DFT results

We ran OFR2 on Bi2Ti (space group Fddd, orthorhombic) (remark: doubtful: it includes the strain energy of another functional's geometry) and found that its formation enthalpy is -0.2 eV atom⁻¹.
When Bi3Se2Te2 (space group C2/m, monoclinic) is calculated with MS-B86bl (remark: doubtful: it includes the strain energy of another functional's geometry), the formation enthalpy is -0.2 eV atom⁻¹.
We ran SevenNet-l3i5 (machine-learned potential) on Ba3Nb2O9Sr (space group P-3m1, trigonal) and found that its formation enthalpy is -2.8 eV atom⁻¹.
We ran LDA on Al5GaIn2S4Se2Te2 (space group Cm, monoclinic) (remark: doubtful: it includes the strain energy of another functional's geometry) and found that its formation enthalpy is -0.6 eV atom⁻¹.
We ran PBEsol on Cu2SiTe4 (space group I-42m, tetragonal) and found that its formation enthalpy is 0.0 eV atom⁻¹.
When Ag5Au3Rh (space group Imm2, orthorhombic) is calculated with vdW-DF3-opt1 (remark: doubtful: it includes the strain energy of another functional's geometry), the formation enthalpy is 0.0 eV atom⁻¹.
We ran optB88-vdW on RuTi3 (space group Immm, orthorhombic) (remark: doubtful: it includes the strain energy of another functional's geometry) and found that its formation enthalpy is -0.4 eV atom⁻¹.
We ran MACE-MPA-0 (machine-learned potential) on Al2IrRh (space group Fm-3m, cubic) and found that its formation enthalpy is -1.0 eV atom⁻¹.